Simulation summary

ordered ScTe0.5Se0.5 in P-6m2, Se_Te[0] center, pure-element reservoirs, 48-atom supercell by PET-OMAD-S (machine-learned potential) → formation energy E_f -0.80 eV
Co5Ni2, (001) film, about 11 Å thick ({210} on the underlying cubic axes), with Cu for the outermost Co by DFT (PBEsol) → work function 4.55 eV
TaW2S6 in Cm, N substituting for S (site 1 of 6), 1 in 30 by HSE12 (remark: doubtful: the average over energy may be far from the value at the Fermi level itself, and can even change the other way) → average DOS within approximately ±0.4 eV of the Fermi level 0.174 states/eV per atom
MgLaCuP2 in P3m1 by DFT (PBEsol) (remark: doubtful) → low-frequency dielectric constant 21.9
Y4AgSeS2 in P2/m, Se_Ag[0] center, 32 atoms/cell by SOGGA11 → average DOS within approximately ±0.4 eV of the Fermi level 0.495 states/eV per atom
MgGa2 in Fd-3m, V_Ga[0] center, 48 atoms/cell by DFT (PBEsol) → average DOS within approximately ±0.4 eV of the Fermi level 0.433 states/eV per atom
PbZr3O7 in P21/m, N_O center (site 6 of 7), 1 in every 28 substituted by r2SCAN+rVV10 → net μ_spin per cell 1 Bohr magnetons, maximum local spin moment 0.120 Bohr magnetons
CaH4SeO6 in C2/c by vdW-DF-cx → formation enthalpy -1.32 eV/atom [measured: formation enthalpy -1709 kJ/mol, or -1.476 eV/atom (powder, 298 K, solution calorimetry)]
RbAlPH in P63mc, As substituting for P, 1 in 18 by HSE06 hybrid DFT → ΔE_sub 0.05 eV
Sc2CuSe in P21/m, N substituting for Se, 1 in 8 by HSE06 hybrid DFT → average DOS within approximately ±0.4 eV of the Fermi level 0.454 states/eV per atom
Rb2NaMnO4 in P21/m, Ru substituting for Mn, 1 in 4 by HSE06 hybrid DFT → computed maximum gap around the Fermi energy 2.118 eV, computed gap between the highest occupied and lowest unoccupied levels 2.118 eV, net μ_spin per cell 7 Bohr magnetons, maximum local spin moment 1.637 Bohr magnetons
(1 0 0)-oriented BaZn2Si2 surface in I4/mmm, film thickness 4.4 Å by HISS+SOC (remark: doubtful: it includes the strain energy of another functional's geometry) → γ_surf 0.84 J m⁻²
tantala (Ta2O5) in Pmmn, Si_O center (site 1 of 3), doped with 10% silicon by r2SCAN meta-GGA (remark: doubtful: the moment doesn't fit the electron count, so bands are partly filled on this k-mesh) → net μ_spin per cell 0.857 Bohr magnetons, maximum local spin moment 0.325 Bohr magnetons
PtCu3 in Pm-3m, Li_Cu center, 1 in every 24 substituted by HSE06 hybrid DFT → average DOS within approximately ±0.4 eV of the Fermi level 0.263 states/eV per atom
(1 0 0)-oriented NiNbO4 surface in C2/m, film thickness 11.4 Å by optPBE-vdW → magnetic moment per atom 0.11 μB per atom
Y3BiO3 in P-1 by r2SCAN meta-GGA → unit-cell parameter a 3.904 Å, b 6.836 Å, unit cell dimension c 10.54 Å